Simulation summary

Q: What does r²SCAN give for LaNi5Ge3 (space group Cmcm)?
A: The interband contribution to ε2 at 3 eV is 9.7 and the interband contribution to ε2 at 5 eV is 7.8.

Q: What does r²SCAN give for WMnPd6 (space group No. 123)?
A: The magnetic moment is 0.64 μ_B/atom.

Task: estimate the r²SCAN result for Zr2NiIr3Si4 (space group No. 115).
Answer: avg. Bader charge (Zr) 1.77 e, avg. Bader charge (Ni) -0.31 e, avg. Bader charge (Ir) -2.51 e and avg. Bader charge (Si) 1.08 e

Task: estimate the r²SCAN result for Sr3Au3Sn (space group No. 12).
Answer: ⟨V_Bader⟩(Sr) 21.1 Å^3, ⟨V_Bader⟩(Au) 36.1 Å^3 and ⟨V_Bader⟩(Sn) 29.0 Å^3

Task: estimate the r²SCAN result for Ti2RhIr5 (space group No. 55).
Answer: interband contribution to ε2 at 0.5 eV 48, interband contribution to ε2 at 0.75 eV 28, interband contribution to ε2 at 1 eV 38, interband contribution to ε2 at 1.25 eV 42, interband contribution to ε2 at 1.5 eV 23 and interband contribution to ε2 at 2 eV 39

Q: What does r²SCAN give for CaNiPd (space group No. 74)?
A: The volume dependence of the magnetic moment, ∂ln m/∂ln V is 6.51 and the bulk modulus (K) is 102 GPa.

Task: estimate the r²SCAN result for YZr2Ru (space group No. 71).
Answer: interband ε2 averaged over 800–2500 nm 36

Task: estimate the r²SCAN+rVV10 result for SrGdCuTeSe2 (space group No. 63).
Answer: electron density-of-states effective mass 0.94 m0, electron effective density of states (Nc) at 300 K 2.3e+19 per cm³, CB1–CB2 separation within the CBM spin channel 0.23 eV, hole effective mass 0.60 m0, hole DOS effective mass 1.1 m0 and VB effective density of states at 300 K 3.1e+19 per cm³